{"compound": "rhombohedral LiNaCsAs", "space_group": "R3m, rhombohedral", "method": "DFT (PBEsol)", "lowest optical-branch frequency at the BZ center (negative for an imaginary mode) [cm-1]": 52.81}
{"compound": "tetragonal Ag3Au", "space_group": "I4/mmm, tetragonal", "method": "DFT (r2SCAN)", "lowest optical-branch frequency at the BZ center (negative for an imaginary mode) [cm-1]": 90.85}
{"compound": "cubic Al3Rh", "space_group": "Pm-3n, cubic", "method": "DFT (LDA)", "lowest optical-branch frequency at the BZ center (negative for an imaginary mode) [cm-1]": 121.5}
{"compound": "tetragonal NbZrAs", "space_group": "I4/mmm, tetragonal", "method": "DFT (PBEsol)", "lowest optical-branch frequency at the BZ center (negative for an imaginary mode) [cm-1]": 112.9}
{"compound": "L21 AlCo2Ta", "system": "uniaxial strain ∥ [110]: -0.75%", "method": "DFT (PBEsol)", "lowest optical-branch frequency at the BZ center (negative for an imaginary mode) [cm-1]": 197.1}
{"compound": "tetragonal AlNi2Sc", "space_group": "P4/mmm, tetragonal", "method": "DFT (PBEsol)", "lowest optical-branch frequency at the BZ center (negative for an imaginary mode) [cm-1]": 158.8}
{"compound": "CoCu5", "space_group": "P4/mmm", "system": "+0.75% uniaxial strain along [001]", "method": "DFT (r2SCAN)", "lowest optical-branch frequency at the BZ center (negative for an imaginary mode) [cm-1]": 87.28}
{"compound": "monoclinic Sr4BaN2Se2", "space_group": "C2/m, monoclinic", "method": "DFT (r2SCAN)", "lowest optical-branch frequency at the BZ center (negative for an imaginary mode) [cm-1]": 32.88}
{"compound": "rhombohedral PtV4", "space_group": "R-3m, rhombohedral", "method": "DFT (PBEsol)", "lowest optical-branch frequency at the BZ center (negative for an imaginary mode) [cm-1]": 151.8}
{"compound": "trigonal GaCu2ScO4", "space_group": "P-3m1, trigonal", "system": "biaxially strained by +1.5% in the (0001) plane", "method": "DFT (PBEsol)", "lowest optical-branch frequency at the BZ center (negative for an imaginary mode) [cm-1]": 46.69, "orientation-averaged phonon thermal conductivity at room temperature [W/m·K]": 12.40, "phonon thermal conductivity perpendicular to the c-axis at room temperature [W/m·K]": 9.938, "lattice contribution to the c-axis thermal conductivity at room temperature [W/m·K]": 17.34, "orientation-averaged phonon thermal conductivity at room temperature for isotopically pure material [W/m·K]": 12.57}
{"compound": "KLi2F3", "space_group": "Immm", "system": "-0.8% biaxial strain in the (010) plane", "method": "DFT (r2SCAN)", "lowest optical-branch frequency at the BZ center (negative for an imaginary mode) [cm-1]": 136.7}
{"compound": "trigonal PtVHfS6", "space_group": "P3m1, trigonal", "system": "using the HfNbPtS6 cell parameters", "method": "r²SCAN+rVV10", "lowest optical-branch frequency at the BZ center (negative for an imaginary mode) [cm-1]": -208.4}
{"compound": "orthorhombic Sn2Cd2SSe3", "space_group": "Pmm2, orthorhombic", "method": "MACE-MPA-0 (machine-learned potential)", "lowest optical-branch frequency at the BZ center (negative for an imaginary mode) [cm-1]": -65.05}
{"compound": "rhombohedral Zn5Co", "space_group": "R32, rhombohedral", "method": "DFT (r2SCAN)", "lowest optical-branch frequency at the BZ center (negative for an imaginary mode) [cm-1]": 109.8}
{"compound": "trigonal Zn3MgSe3Te", "space_group": "P3m1, trigonal", "system": "biaxially strained by +0.5% in the (11-20) plane", "method": "PET-OMAD-S (machine-learned potential)", "lowest optical-branch frequency at the BZ center (negative for an imaginary mode) [cm-1]": 36.74}
{"compound": "cubic PdCu4Au", "space_group": "F-43m, cubic", "method": "PET-OMat-S (machine-learned potential)", "lowest optical-branch frequency at the BZ center (negative for an imaginary mode) [cm-1]": 49.94}